Compound	Symmetry	Case	Functional	Remark	Result
(110)-oriented FeW3 surface	Fm-3m	thickness t = 8.7 Å	MACE-MPA-0 (machine-learned potential)	-	specific surface energy 2.84 J/m^2
(010)-oriented TlVO3 surface	Pbcm	thickness t = 21.9 Å	PBEsol	-	ionisation energy 6.94 eV
Sc2GaN3	P-3m1	Al at the Ga position (AlGa), substitution level 1/4	LDA	doubtful: it includes the strain energy of another functional's geometry	ΔE_sub -2.33 eV
(100)-oriented orthorhombic ZnGeN2 surface	Pna2_1	thickness t = 8.2 Å	PET-OMAD-S (machine-learned potential)	-	specific surface energy 1.67 J/m^2
(10-11)-oriented Y2TeO6 surface	R-3	thickness t = 9.8 Å	HSE06@PBE	-	ionisation energy 7.33 eV
(010)-oriented Ti2SiGe surface	P2_1/m	thickness t = 9.1 Å	r²SCAN	doubtful: it includes the strain energy of another functional's geometry	specific surface energy 1.72 J/m^2
RhPd2	-	slab model of the (0001) surface, thickness ≈ 14 Å, indexed as {111} in the underlying cubic cell, Pt substituted for the outermost Pd	r²SCAN+rVV10	doubtful	work function 5.41 eV
Zr8S8Te3Se5	-	nanosheet	PBEsol	doubtful: the gap is so narrow that the bands may be crossed or inverted	computed energy gap 0.05 eV
Mg5ZnS6	Cmmm	neutral Mg vacancy (VMg) (site 3 of 3), 24-site supercell	LDA	doubtful	total spin magnetic moment of the cell 0.015 μ_B
(111)-oriented Mg3Bi surface	Pm-3m	thickness t = 13.2 Å	PBEsol	doubtful	electronic density of states near the Fermi level (within about 0.2 eV) 0.359 states/eV per atom
Hf3ZrSe8	P-3m1	sheet, 1 layer	PBE+D3(BJ)	-	computed energy gap 0.45 eV
Ta2NbC3	C2/m	(100) surface, 13.3 Å film	PW91	-	electronic density of states near the Fermi level (within about 0.2 eV) 0.248 states/eV per atom
(110)-oriented zinc-blende SiSn surface	-	H-capped slab of thickness 6.4 Å	HSE06@PBE	-	computed direct band gap 2.039 eV
HfTiO4	P2_1	-	SevenNet-0 (machine-learned potential)	-	average volume per atom 10.8 Å^3/atom
Si4GeCSn2	Cm	-	PET-OMAD-S (machine-learned potential)	-	Hill shear modulus 42.96 GPa; Hill Young's modulus EH 109.4 GPa; Γ-point frequency of the computational cell's topmost phonon branch 654.9 cm-1; ΔE_mix vs. Cm Si2GeSn and Cm Si2CSn 3.473 meV atom⁻¹; isotropic Poisson ratio (VRH) 0.273; aggregate compressional wave velocity VP 5.610 km s⁻¹
ScTaRuFe	P4mm	-	SevenNet-l3i5 (machine-learned potential)	-	lowest optical phonon frequency at Γ (imaginary shown as negative) 104.3 cm-1
HfSiO4	F-43m	Al substituting for Hf, 1 in 4	PBEsol	-	total spin magnetic moment of the cell 1 μ_B; maximum local spin moment 0.118 μ_B
Pb3ZrTi2O9	P4mm	Ga at the Pb position (GaPb) (site 2 of 3), substitution level 1/6	SevenNet-0 (machine-learned potential)	-	ΔE_sub 0.62 eV
Sc4InN5	I4/m	(001) surface, 6.8 Å film	r²SCAN+rVV10	-	electron affinity 2.54 eV
(110)-oriented Ga2AlAs3 surface	Cmc2_1	thickness t = 11.8 Å	PBEsol	-	computed direct band gap 1.373 eV
(010)-oriented RbTlTe surface	Pnma	thickness t = 7.7 Å	PBEsol	-	computed direct band gap 1.075 eV
(100)-oriented LuZrSb surface	I4/mmm	thickness t = 4.3 Å	PBE	-	specific surface energy 1.31 J/m^2
HfTiGe2O8	Immm	-	PBE	-	Hf–neighbour distance averaged over the 6 closest atoms 2.069 Å
K2Se3	Cmc2_1	-	PBEsol	doubtful	ε(0) 12.4